Simulation summary

[r2SCAN shifted to the HSE06 gap] tetragonal Na₇O₂I₂Cl [I4/mmm]: refractive index at 589 nm (across c) = 1.77, refractive index at 589 nm (along c) = 1.78
[r²SCAN] tetragonal HfV₂Ga₄ [I4/mmm]: net magnetic moment = 0.00 μB per atom
[r2SCAN shifted to the HSE06 gap] tetragonal Cu₆MnTaS₈ [P4̄m2]: computed onset above band gap = 0.01 eV, onset of direct absorption at 10 per μm = 1.23 eV, direct absorption at 589 nm = 10 per μm, efficiency of an ideal solar cell 0.5 μm thick by direct absorption = 33.1 %
[r²SCAN] triclinic K₂(ClF₄)(HF₂) [P1̄]: electrons per atom (filled shells, K 3p) = 6.0, band centre from the valence band top (filled shells, K 3p) = -10.00 eV, electrons per atom (filled shells, H 1s) = 0.3, band centre from the valence band top (filled shells, H 1s) = -5.01 eV, electrons per atom (filled shells, Cl 3p) = 3.5, band centre from the valence band top (filled shells, Cl 3p) = -4.62 eV